Simulation summary

Within PBE, ordered In0.1Ga0.1Al0.8As (No. 8) is found to have a me* of 0.09 m0. Within mBJ, InSc3YN5 (No. 8) is found to have a me* of 0.47 m0. NbTaO5 (No. 26) was studied in r2SCAN, where its me* equals 0.76 m0. Within r2SCAN, ZnCr2S4 (Fd-3m) (on the lattice of CdCr2S4) is found to have a me* of 0.31 m0. GaScYN3 (No. 156) was studied in LDA, where its me* equals 0.34 m0. LiVF3 (R-3) (+1% biaxial strain in the (0001) plane) was studied in PBEsol (remark: doubtful), where its me* equals 4.68 m0. smithsonite (ZnCO3) (R-3c) (at 10 GPa) was studied in PBE, where its me* equals 0.71 m0. B6N5As (No. 155) was studied in rev-vdW-DF2 (remark: doubtful), where its me* equals 0.73 m0. SrBaHf2O6 (Fm-3m) was studied in PBE, where its me* equals 0.48 m0. Al2LuYO6 (No. 164) (-0.8% (10-10) biaxial strain) was studied in mBJ, where its me* equals 0.47 m0. YCl3 (P63/m) (at 3 GPa) was studied in r2SCAN, where its me* equals 0.99 m0. Within PBE+D3, ordered Al0.5InGa0.5O3 (No. 146) is found to have a me* of 0.23 m0. cubic BaTiO3 (Pm-3m) (-1% uniaxial strain along [001]) was studied in GLLB-SC, where its me* equals 0.74 m0. In the lab, BaTiO3 (P4mm) shows an electron mass of 6.5 m_e (n-type). Cd2Mg2O3S (No. 123) was studied in optB88-vdW, where its me* equals 0.18 m0. Zn4CdMgO6 (No. 156) (+1.5% strain applied along the [1-100] axis) was studied in PBEsol (remark: doubtful: the gap is so narrow that the bands may be inverted), where its me* equals 0.14 m0. GaScO3 (No. 161) (at the lattice parameters of InGaO3) was studied in PBEsol, where its me* equals 0.46 m0.